Calculated properties

1. SnGeC3 (space group R3m): MACE-MPA-0 (machine-learned potential) (remark: without LO-TO splitting) highest phonon wavenumber at q = 0 (without LO–TO splitting) 747 cm⁻¹
2. MoReS3Se (space group Pmm2): optB88-vdW DOS within ~0.4 eV of E_F 0.443 states/eV per atom